Computed values

## clean TiN(100), reaction Ru(tmm)(CO)3 → Ru(tmm)(CO)2* + CO* (Ru(tmm)(CO)3 = tricarbonyl(trimethylenemethane)ruthenium), 1.16 nm² cell
optB88-vdW//r²SCAN+rVV10 results
remark: not checked against measurements
energy change from isolated reactants to adsorbed products, surface annealed: -1.33 eV

## bare Cu(111) surface, reaction Ru(dmbd)(CO)3 → Ru(CO)3* + dmbd* (Ru(dmbd)(CO)3 = tricarbonyl(2,3-dimethylbutadiene)ruthenium) at a full inhibitor layer of butylphosphonic acid (bound by BuPO3H2 → PC4H10O3* + ½ H2; 5.4 per nm²), less one molecule per cell,, 1.48 nm² cell, gas at 10 Pa
transition-state theory on optB88-vdW//r²SCAN+rVV10 results
remark: not checked against measurements; a surface atom is drawn up, over an unknown barrier; from a constrained structure, not a true saddle; the inhibitors move aside, over an unknown barrier; the reference layer relaxed to a lower form; with estimated vibrations
log10 of the first-order rate constant for reaction of the adsorbed species, in s⁻¹, at 250 °C: -21.4

## bare Mo(110) surface, inhibitor layer of 1-octanethiol (bound by OctSH → C8H17S* + ½ H2), 1.54 nm² cell, 0.7 molecules per nm²
r²SCAN+rVV10 results
vdW surface coverage fraction: 0.33
largest opening diameter: 8.8 Å
average height of each molecule's highest atom above the surface: 4.9 Å

## monoclinic HfO$_{2}$, pair made of substitutional Sn on the Hf site and H at an interstitial site, charge -1, C1 symmetry, local vibrational mode: the highest of 3
r2SCAN results
harmonic frequency shift on replacing the defect's hydrogen with deuterium: -408.4 cm-1
ν(H)/ν(D) (harmonic, H → D at the defect): 1.392

## gas-phase reaction Ti(NMe2)3(OMe) → TiH(NMe2)3 + HCHO
transition-state theory on ωB97M-V//PBE0-D3(BJ) results
remark: not checked against measurements
log10 of the high-pressure-limit unimolecular rate constant k∞ in s⁻¹ at 200 °C: -14.9
log10 of the high-pressure-limit unimolecular rate constant k∞ in s⁻¹ at 300 °C: -10.1
log10 of the high-pressure-limit unimolecular rate constant k∞ in s⁻¹ at 400 °C: -6.7

## gas-phase reaction GeCl3(Me-amd) → GeCl2(Me-amd) + Cl, Me-amd: N,N'-dimethylacetamidinato
a collision-limit estimate on CCSD(T)//PBE0-D3(BJ) results
remark: not checked against measurements
upper-bound log10 k(p→∞) at 200 °C, with k in s⁻¹: -22.8
upper-bound log10 k(p→∞) at 300 °C, with k in s⁻¹: -15.7
upper-bound log10 k(p→∞) at 400 °C, with k in s⁻¹: -10.8

## bare W(110) surface, reaction HfCp(NMe2)3 → C11H22HfN3* + H* (by C-H scission; HfCp(NMe2)3 = (cyclopentadienyl)tris(dimethylamido)hafnium) at a full inhibitor layer of 1,2,4-triazole (bound by triazole → C2H3N3*; 2.7 per nm²), less one molecule per cell,, 1.48 nm² cell
rev-vdW-DF2//r²SCAN+rVV10 results
remark: not checked against measurements
transition-state level, with the zero of energy at the separated reactants: -1.59 eV
barrier height measured from the adsorbed state: 0.53 eV
change in transition-state energy due to the inhibitor (inhibited − uninhibited, most favorable site on each): 1.07 eV
energy change of reaction from isolated reactants to adsorbed products: -2.86 eV

## the reaction Si2Cl6* → SiCl2SiCl3* + Cl* on Si-terminated tetragonal MoSi2(112) precovered with 9.7 O per nm², 1.24 nm² cell
harmonic transition-state theory on RPBE//rev-vdW-DF2 results
remark: the layer has a lower arrangement that the search missed; the surface itself rearranges; counts from the reactant's rearranged layer; the search may have missed a lower arrangement of the layer; may include a further rebuilding of the surface; the barrier may be too low, as DFT didn't follow the whole path
log10 of the reactive uptake coefficient at 300 °C, excluding site blocking by the layer: -17.8

## a-Si$_{3}$N$_{4}$ slab terminated by NH$_{2}$ (4.3 nm⁻²) and NH (4.3 nm⁻²), reaction N-H* + Ru(EtCp)2 → N-Ru(EtCp)* + EtCpH (Ru(EtCp)2 = bis(ethylcyclopentadienyl)ruthenium) at a full inhibitor layer of 2,2,6,6-tetramethyl-3,5-heptanedione (enol) (bound by Hthd + NH2* → C11H19O2* + NH3; 1.7 per nm²), less one molecule per cell,, 1.16 nm² cell, gas at 10 Pa
transition-state theory on r²SCAN+rVV10 results
remark: not checked against measurements; crowded by its periodic images; its edge-sharing tetrahedra may be unusually reactive; one patch of a glass that a learned potential made; the reference layer relaxed to a lower form; the slab has a lower form; with estimated vibrations
Arrhenius activation energy E$_{a}$ with the adsorbed state as initial state, T = 250 °C: 2.45 eV
log10 of the prefactor of the reaction from the adsorbed state in s⁻¹ at 250 °C: 12.9
log10 of the first-order rate constant for reaction of the adsorbed species, in s⁻¹, at 250 °C: -10.6
log10 of the forward rate per site in s⁻¹ at 250 °C, ignoring the reverse reaction: -15.8

## bare Co(0001) surface, reaction Ru(tmm)(CO)3 → Ru(tmm)(CO)2* + CO* (Ru(tmm)(CO)3 = tricarbonyl(trimethylenemethane)ruthenium) at a full inhibitor layer of acetic acid (bound by AcOH → C2H3O2* + ½ H2; 6.8 per nm²), 1.47 nm² cell
optB88-vdW//r²SCAN+rVV10 results
remark: not checked against measurements; a structure isn't fully relaxed; a surface atom is drawn up, over an unknown barrier; from a constrained structure, not a true saddle; the inhibitors move aside, over an unknown barrier
transition-state level, with the zero of energy at the separated reactants: 2.63 eV
barrier height measured from the adsorbed state: 3.22 eV
change in transition-state energy due to the inhibitor (inhibited − uninhibited, most favorable site on each): 4.86 eV

## one Sb atom on free-standing pristine monolayer 1T-ZrS2, at the transition state for passing through
r²SCAN+rVV10 results
normal distance to the central plane of the 2D layer: 0.66 Å
QTAIM charge of Sb: 0.28 e
Sb magnetic moment (Hirshfeld): 0.18 μB
net magnetic moment (spin): 1 μB
shortest Sb–S distance d$_{min}$: 2.45 Å
shortest Sb–Zr distance d$_{min}$: 2.73 Å

## non-crystalline In–Ga–Zn oxide with [In]:[Ga]:[Zn] = 4:2:3, O atom (bonded to 1 In and 3 Zn; 3.07 Å from the defect) at an O vacancy holding one H (charge -1; as H on metal; the missing O was bonded to 3 In and 1 Zn; nearest metals In at 2.2 Å, In at 2.2 Å, Zn at 2.3 Å, In at 2.3 Å and Ga at 3.2 Å)
HSE06 on r²SCAN geometries results
remark: such values missed their lab check; a learned potential made the glass; it may ionize in a larger cell; metals trap two of the electrons, and in HSE06 such forms are almost never as stable as charge +1; the sign means little, as η is near 1
C_Q(¹⁷O): 3.25 MHz

## wurtzite Al0.67Sc0.33N with P on 4.17% of the anion sites, stress-free, one quasi-random Al32Sc16P2N46 cell
r²SCAN+rVV10 results
mean in-plane Born effective charge of P (plane normal to c): -1.86 e
average Born effective charge of P, ∥ c: -3.13 e

## hydrogen interstitial (H_i) in amorphous In-Ga oxide with In:Ga = 3:1, mean over samples
HSE06 + transition-state theory with r²SCAN prefactors results
remark: a learned potential made the glass; the activation energy is too high, to judge by measurements
log10 of the defect diffusion coefficient in cm²/s at 100 °C, with the Fermi level at the CBM and trapping at charge -1: -18.1
log10 of the defect diffusion coefficient in cm²/s at 200 °C, with the Fermi level at the CBM and trapping at charge -1: -14.6
log10 of the defect diffusion coefficient in cm²/s at 300 °C, with the Fermi level at the CBM and trapping at charge -1: -12.3
log10 of the defect diffusion coefficient in cm²/s at 400 °C, with the Fermi level at the CBM and trapping at charge -1: -10.8

## non-crystalline In–Ga–Zn oxide with [In]:[Ga]:[Zn] = 3:1:2, O atom (bonded to 3 In and 1 Zn; 3.89 Å from the defect) at interstitial H (charge -1; as H on metal; nearest metals In at 1.7 Å, Zn at 2.4 Å, Zn at 2.4 Å, Zn at 2.5 Å and In at 2.8 Å)
r2SCAN results
remark: not checked against measurements; a learned potential made the glass; usually not the lowest form at this charge; without the cell's charged background, about 0.2 eV higher per unit of positive charge; with the core hole its sign may differ
initial-state O 1s core-level binding energy shift relative to the O average in the defect-free film: -0.08 eV
O 1s binding energy shift in the initial-state approximation, relative to the same atom without the defect: 0.01 eV

## the reaction CH3CCHC(CH2)O* → CH3CCHCCH2* + O* on Ni/Si-terminated NiSi(111)
optB88-vdW//rev-vdW-DF2 results
remark: not checked against measurements
ΔE$_{rxn}$ (species adsorbed separately): -1.34 eV

## wurtzite AlN(0001) sandwiched between short-circuited Zr-terminated ZrB$_{2}$(0001) electrodes, 8 cation planes thick, AlB2-type ZrB2 strained to fit the film, abrupt single-domain model
RPBE on r²SCAN+rVV10 geometries results
remark: the same calculation in HSE06 missed its lab check
electron barrier height for polarization directed away from the interface: 0.42 eV
conduction-band offset from the electrode Fermi level (P toward the interface): 2.48 eV
hole injection barrier at the electrode from which the polarization points away: 3.97 eV
p-type SBH (polarization into the interface): 1.91 eV

## gas-phase dissociative electron attachment e⁻ + Me2S → SMe + CH3⁻, parent molecule: dimethyl sulfide
CCSD(T)//ωB97X-D3(BJ) results
remark: not checked against measurements
thermodynamic threshold (T = 0 K): 3.02 eV

## bare Ru(0001), reaction Ru(EtCp)2 → C14H17Ru* + H* (by C-H scission; Ru(EtCp)2 = bis(ethylcyclopentadienyl)ruthenium) at a full inhibitor layer of HCOOH (bound by HCOOH → CHO2* + ½ H2; 7.6 per nm²), less one molecule per cell,, 1.57 nm² cell
r²SCAN+rVV10 results
remark: an unconfirmed saddle
length of the reacting C–H bond in the transition-state structure: 1.82 Å
length of the reacting H–Ru bond in the transition-state structure: 1.65 Å
length of the reacting C–Ru bond in the transition-state structure: 2.23 Å

## gaseous Zr(NH2)2(NMe2)2, name: diamidobis(dimethylamido)zirconium
ωB97M-V//ωB97X-D3(BJ) results
remark: more diffuse functions might bind the anion more; the ion is at best metastable
Zr 4d component of the MO hosting the attached electron after geometry relaxation of the anion: 68 %
Zr 5s component of the MO hosting the attached electron after geometry relaxation of the anion: 17 %
share of the attached electron's orbital in the relaxed anion not accounted for by the isolated atoms' occupied shells: 5 %
excess-electron orbital RMS radius (optimised anion): 2.1 Å

## tungstenite (WS$_{2}$) (P6$_{3}$/mmc, #194), Fe at an interstitial site, with the pure elements as reservoirs
r²SCAN+rVV10 with HSE06 band edges results
remark: a lower state may be missing; not checked against measurements
E$_{form}$ (E$_{F}$ at midgap): 2.06 eV
most stable charge state with the Fermi level at midgap: 1 e

## BN (F$\bar{4}$3m, #216), As at an interstitial site, charge +3, no free-carrier scattering, 1e20 defects/cm³
PBEsol (partly with r²SCAN force constants) + T-matrix and Boltzmann transport results
remark: the same calculation in r2SCAN missed its lab check on dopants that give free carriers; the defect's scattering is probably a little low
lattice thermal conductivity at 300 K with defect scattering from force-constant changes only (defect mass neglected): 306 W/m·K

## Hf$_{0.5}$Zr$_{0.5}$O$_{2}$ (Pbcn, SG 60), stress-free, one quasi-random Hf16Zr16O64 cell
PBEsol results
calculated band gap E$_{g}$: 4.57 eV

## gaseous Ag(Me-amd), name: (N,N'-dimethylacetamidinato)silver
binary-encounter-Bethe (BEB) theory on Hartree-Fock orbitals with an ωB97M-V threshold results
remark: not checked against measurements; Hartree-Fock's electronic state may differ from DFT's
peak total electron-impact ionisation cross-section: 20.4 Å²
electron energy at the ionization cross section maximum: 78 eV